## YScAl4N6 in Cm, monoclinic
DFT-PBE results
static relative permittivity: 70

## TiS2 in P-3m1, trigonal, sheet, 3 layers
PBE+D3(BJ) results
WF: 5.8 eV

## YNbO4 in P2/c, neutral O vacancy (3-fold site), 24-atom cell, from the pure elements
SevenNet-l3i5 (machine-learned potential) results
E_f: 5.9 eV

## ε-Cu3Sn in Pmmn, orthorhombic, (100)-oriented surface, 4.3 Å film
DFT (r2SCAN) results
density of states within about 0.2 eV of the Fermi energy: 0.485 states/eV per atom